Simulation summary

| Crystal | Space group | System | Theory | no-phonon line energy for electron trapping by the defect in charge state 0 [eV] | Reorganisation energy λ for electron capture by a centre of charge 0 [eV] | Average phonon energy for electron capture in charge state 0 [meV] | Lower-bound Huang-Rhys factor for capture of an electron by the defect with charge 0 | Classical activation energy for non-radiative electron capture by a centre of charge 0 [eV] | Peak photon energy emitted if electron capture by the 0 charge state is radiative [eV] |
|---|---|---|---|---|---|---|---|---|---|
| S3SeSr4 | C2/m, #12 | N atom occupying a Se lattice site (N_{Se}) | r²SCAN+rVV10 with HSE06 band edges | 1.67 | 0.70 | 20 | 34.5 | 0.33 | 0.97 |